DFT results

According to MACE-MPA-0 (machine-learned potential), a neutral Ti vacancy defect (Vac_Ti) (next to 9 Ti and 5 Zn) in Ti3RhZn2 (P4mm, No. 99) (24 atoms per supercell, pure elements as reference) has a defect formation energy of 2.08 eV.
According to mBEEF, Ba2Mg2SiGe (Pmc21) has a formation energy from the elements of -0.46 eV atom⁻¹.
At the PBEsol+SOC level, the (0 1 0) surface of LiNd2O3H (Immm, No. 71) (thickness t = 3.6 Å) shows a WF of 2.77 eV.
According to LDA, Li2TlMnBr6 (P-1) has a maximum local spin moment of 3.694 Bohr magnetons.
At the r²SCAN+rVV10 level, W2Sn2Te3S5 (P1, No. 1) (remark: doubtful: the cells may differ in a second way, such as a distortion that only some of them made, so their differences needn't come from the stated change) shows a compression modulus of 30 GPa.
At the SCAN+rVV10 level, Ta (Im-3m, No. 229) shows a calculated bandgap energy of 0.00 eV. Experimentally, it has a band gap of 0 eV (a metal, no gap).
At the rSCAN level, chalcopyrite ZnGeSb2 (I-42d, No. 122) (remark: doubtful: it includes the strain energy of another functional's geometry) shows a formation energy from the elements of -0.05 eV atom⁻¹.
At the HSE06+D3 level, an ultrathin sheet of HgTeCl (P-1, No. 2) (4-layer-thick film) shows a calculated minimum direct energy gap of 1.545 eV.
At the r²SCAN+rVV10 level, a neutral Cs vacancy defect (Vac_Cs) in CsB3H8 (Cmcm, No. 63) (72 atoms per supercell, pure elements as reference) (remark: doubtful: it includes the strain energy of another functional's geometry) shows a defect formation energy of 5.86 eV.
According to r²SCAN, the (1 1 0) surface of Ti5TaCo4 (P4/mmm, No. 123) (thickness t = 8.3 Å) (remark: doubtful) has a net spin moment of 0.10 μ_B/atom.
According to r²SCAN, the (1 0 0) surface of CaPtAuAl2 (P4/nmm, No. 129) (thickness t = 4.3 Å) (remark: doubtful) has a density of electronic states g(E) within roughly 0.2 eV on either side of the Fermi level of 0.471 states/eV per atom.
At the HSE06 level, a neutral Y antisite on the Te site (Y_Te) in YAsTe (P4/nmm, No. 129) (48 atoms per supercell, pure elements as reference) (remark: doubtful: it includes the strain energy of another functional's geometry) shows a defect formation energy of 0.33 eV.
At the PBEsol level, Ca4MgTe5 (R-3m) shows a calculated maximum bandgap in the neighbourhood of the Fermi energy of 1.387 eV and a calculated HOMO-LUMO energy gap ΔEHL of 1.387 eV.
According to HSE06+BSE, Pb2MgF6 (Fmmm, No. 69) has an Eb^exc of the direct-exciton ground state of 0.797 eV, an excitation energy of the lowest-lying bright excitonic state of 5.489 eV and a real part of the complex refractive index at 589 nm with excitonic effects of 1.935.
At the HSE06 level, Lu substituting for Sc (12-fold site) in Sc6MoAs2 (P-62m) (1 in 18) shows a substitutional energy of 0.45 eV.
According to HSE06, a (100)-oriented slab of Ta4Cr (film thickness ~7 Å, {210}-oriented with respect to the parent cubic axes) has a WF of 4.04 eV.
According to r²SCAN, substitutional Si on the Al site (Si_Al) in Hf2WAl3 (R-3m, No. 166) (1 in every 12 substituted) has a density of electronic states g(E) within roughly 0.4 eV on either side of the Fermi level of 0.546 states/eV per atom.
According to PBEsol, Ta5WC6 (C2/m, No. 12) has a compression modulus of 351 GPa.
According to PBEsol, a neutral Tl-on-Os antisite in OsTlO3 (R-3) (40-atom cell) (remark: doubtful: the moment doesn't fit the electron count, so bands are partly filled on this k-mesh) has a net μ_spin per cell of 0.827 Bohr magnetons and a maximum local spin moment of 0.273 Bohr magnetons.
According to WC, MnPd5S (P4/mmm, No. 123) has a density of electronic states g(E) within roughly 0.4 eV on either side of the Fermi level of 0.463 states/eV per atom, a spin polarization ratio near the Fermi energy of 14.34 % and a maximum local spin moment of 4.171 Bohr magnetons.
According to r²SCAN, PdNiGeSi (Pmc21) has a formation energy from the elements of -0.40 eV atom⁻¹.
According to vdW-DF3-opt1, the (1 1 1) surface of SrTl3 (Pm-3m, No. 221) (thickness t = 14.1 Å) has a WF of 3.49 eV.
According to r²SCAN, BaAg7Zn5 (Cm, No. 8) has a density of electronic states g(E) within roughly 0.4 eV on either side of the Fermi level of 0.353 states/eV per atom.
At the LDA level, Cd3Zn3SeTe5 (P1, No. 1) shows a calculated maximum bandgap in the neighbourhood of the Fermi energy of 0.276 eV and a calculated HOMO-LUMO energy gap ΔEHL of 0.276 eV.
According to EAM (force field), Ag3PtCu2Al10 (Amm2, No. 38) has a compression modulus of 107 GPa.
According to mBEEF, Ba2Ca2Ag4Te3SF4 (I4mm, No. 107) (remark: doubtful: it includes the strain energy of another functional's geometry) has an excess enthalpy over a mechanical mixture of P4mm BaCaAg2Te2F2 and P4mm BaCaAg2S2F2 of 19.11 meV per atom.
At the PBEsol level, the (1 0 1) surface of La4YGa5 (P4/mmm, No. 123) (thickness t = 10.8 Å) shows a density of electronic states g(E) within roughly 0.2 eV on either side of the Fermi level of 0.836 states/eV per atom.
According to B3LYP, Si8Ge3Sn5 (P1, No. 1) has a calculated maximum bandgap in the neighbourhood of the Fermi energy of 0.864 eV and a calculated HOMO-LUMO energy gap ΔEHL of 0.864 eV.
At the AM05 level, Mg3V2O8 (R-3m, No. 166) shows an average volume per atom of 11.0 A^3/atom.
According to PBEsol, Mg2Cd3S3Te2 (R3m, No. 160) has an average volume per atom of 27.6 A^3/atom.
At the PBEsol level, the (1 0 0) surface of USbS (P4/nmm, No. 129) (thickness t = 8.0 Å) shows a surface formation energy of 0.85 J/m^2.
According to r²SCAN, the (11-20) surface of CoAuAgSn2 (P3m1, No. 156) (thickness t = 4.3 Å) has a density of electronic states g(E) within roughly 0.2 eV on either side of the Fermi level of 0.404 states/eV per atom and a maximum local spin moment of 1.760 Bohr magnetons.